First-principles data

* SiO₂-covered 4H-SiC(112̄0), C atom (bonded to 3 Si at 1.79 to 1.80 Å; 2.1 Å from the defect's centre; 3.6 Å into the 4H-SiC from the interface) at a Si vacancy (charge -2; spin moment 2 μB; 5.3 Å into the 4H-SiC from the interface) in a stack: PBEsol ΔSCF on HSE06 geometries (remark: atoms' shifts narrowly missed their lab check; one small model of the interface) C 1s ΔBE (initial-state part, ref. mean BE inside 4H-SiC without the defect) -1.89 eV, final-state shift ΔE_final(C 1s) vs. the mean line inside defect-free 4H-SiC -0.44 eV
* silanol-terminated SiO₂ (α-cristobalite, (101) face) with 4.9 single ≡Si–OH sites per nm², C atom (in C10H28GeO2SbSi2; bonded to 3 H and C; one of 2 alike) of the adsorbed product of the step O-Ge(OEt)3* + Sb(SiMe3)3 → O-Ge(OEt)2(Sb(SiMe3)2)* + SiMe3(OEt) (earlier: Ge(OEt)4 binds at O-H and loses OEt as EtOH), coverage 0.61 × 10¹⁴ cm⁻²: r2SCAN ΔSCF on r2SCAN+rVV10 geometries (remark: not checked against measurements; the product may have lower forms) initial-state part of the C 1s shift (relative to C bonded to 3 H and C in gaseous Ge(OEt)4) 0.65 eV